BaZn2InSn intermetallic (I-4m2, no. 119)
functional: DFT-PBEsol
basal-plane resistivity scaling figure of merit (ρ_0λ): 13.16 10⁻¹⁶ Ω m²
product of resistivity and electron mean free path along the c direction: 27.17 10⁻¹⁶ Ω m²
Poisson's ratio from the Hill-averaged bulk and shear moduli: 0.258
longitudinal sound speed in the polycrystalline material: 3.579 km/s
shear sound speed (polycrystalline): 2.043 km/s
Debye characteristic temperature from elastic data: 233.1 K